When H2 adsorbed on noncrystalline HfO2 having OH at an areal density of 6.7 per nm², plus the surface species produced by O-H* + Ru(PhEt)(Et-chd) → O-Ru(PhEt)(Et-chd·H)* (supercell area of 1.19 nm²) is calculated with r2SCAN+rVV10 (remark: not checked against measurements; one patch of a glass that a learned potential made; the precursor's own reaction is doubtful), the non-dissociative adsorption energy (negative if bound) is -0.14 eV.
We ran r2SCAN+rVV10 on HfCl4 adsorbed on a full inhibitor layer of octylphosphonic acid (bound by OctPO3H2 → PC8H18O3* + ½ H2; 5.4 per nm²) on pristine W(110) (supercell area of 1.48 nm²) (remark: not checked against measurements) and found that its non-dissociative adsorption energy (negative if bound) is -0.47 eV.
When tetrakis(tert-butoxo)hafnium adsorbed on 4H-SiC(0001), with one OH on each top Si atom (1.80 nm² cell) is calculated with rev-vdW-DF2//r2SCAN+rVV10 (remark: not checked against measurements; on the hexagonally stacked one of this polytype's two terraces), the non-dissociative adsorption energy (negative if bound) is -0.72 eV.
We ran transition-state theory on rev-vdW-DF2//r2SCAN+rVV10 on MoO2Cl2 adsorbed on a full inhibitor layer of hexanethiol (bound by HexSH → C6H13S* + ½ H2; 5.9 per nm²), less one molecule per cell, on bare Mo(110) (1.54 nm² cell) (remark: not checked against measurements; it binds more strongly between the inhibitors; the adsorbed precursor is ionized, so this holds only at about one per cell; the reference layer relaxed to a lower form; with estimated vibrations) and found that its Arrhenius parameter Ea of molecular desorption at 400 °C is 0.57 eV, its log10(k_des/s⁻¹) for molecular desorption at 250 °C is 11.0, its log10(k_des/s⁻¹) for molecular desorption at 400 °C is 12.2 and its log10(k_des/s⁻¹) for molecular desorption at 550 °C is 13.0.